Computed values

At the LAK on r2SCAN geometries level, an O atom (bonded to 1 In, 2 Ga and 1 Zn; 3.46 Å from the defect) at an O vacancy holding two H (charge +2; as one H on metal and a hydroxyl; the missing O was bonded to 1 In and 2 Ga; nearest metals Ga at 1.7 Å, In at 2.2 Å, Ga at 2.5 Å, Zn at 3.0 Å and Ga at 3.5 Å) in InGaZnO4 in a low-density amorphous state at 5.53 g/cm³ (remark: such values missed their lab check; a learned potential made the glass) shows a ¹⁷O quadrupole coupling C_Q (eQV_zz/h) of 2.09 MHz.

According to transition-state theory on HSE06-D3(BJ)//r2SCAN+rVV10, the reaction O-[C4H12NSi]* + RuCp2 → O-Ru(C5H5)* + [C4H12NSi]C5H5 (RuCp2 = bis(cyclopentadienyl)ruthenium) at a full inhibitor layer of bis(dimethylamino)dimethylsilane (bound by SiMe2(NMe2)2 + H* → SiC4H12N* + C2H7N; 2.1 per nm²), less one molecule per cell, on non-crystalline SiO2 with 4.1 surface OH groups per square nanometer (1.45 nm² supercell, gas pressure 10 Pa) (remark: not checked against measurements; a higher saddle may lie on the way; from a constrained structure, not a true saddle; one patch of a glass that a learned potential made; the reference layer relaxed to a lower form; the slab has a lower form; with estimated vibrations) has a log10 of the net rate per site in s⁻¹ at 150 °C, ignoring competing reactions of -39.6, a log10 of the net rate per site in s⁻¹ at 250 °C, ignoring competing reactions of -32.2 and a log10 of the net rate per site in s⁻¹ at 350 °C, ignoring competing reactions of -27.1.